First-principles data

| Crystal | Symmetry | Functional | Remark | Photon energy at which the direct absorption coefficient reaches 1 μm⁻¹ [eV] | Calculated optical absorption onset relative to Eg [eV] | Photon energy at which the direct absorption coefficient reaches 10 μm⁻¹ [eV] | Direct absorption coefficient at 589 nm [per μm] | Photovoltaic efficiency limit of a 0.5 μm film from direct optical transitions [%] |
|---|---|---|---|---|---|---|---|---|
| C7H13CoN12 | P-1, no. 2 | r2SCAN+rVV10 shifted to the HSE06 gap | - | 3.62 | 0.02 | 4.43 | 0.00 | 0.7 |
| PdZnSr3O6 | R-3c, no. 167 | r2SCAN shifted to the HSE06 gap | - | 3.96 | 0.13 | 4.42 | 0.00 | 0.0 |
| VSbF10 | P-1, no. 2 | r2SCAN+rVV10 shifted to the HSE06 gap | - | 4.77 | 0.17 | 5.41 | 0.00 | 0.0 |
| Rb3DyTm2O6 | C2/m | r2SCAN shifted to the HSE06 gap | 4f levels left out | 5.32 | 0.19 | 5.61 | 0.00 | 0.0 |
| FrPH4 | Cmcm, no. 63 | r2SCAN shifted to the HSE06 gap | - | 3.36 | 0.13 | 3.48 | 0.00 | 1.8 |
| SnInNaS4 | I-4, no. 82 | r2SCAN+rVV10 shifted to the HSE06 gap | - | 3.25 | 0.07 | 3.88 | 0.00 | 2.5 |
| CaTlRbBr4 | I4mm, no. 107 | r2SCAN shifted to the HSE06 gap+SOC | - | 4.58 | 0.02 | 4.63 | 0.00 | 0.0 |
| CuZn3O(PO4)2 | C2/m | r2SCAN shifted to the HSE06 gap | - | 3.58 | 0.08 | 4.16 | 0.00 | 0.6 |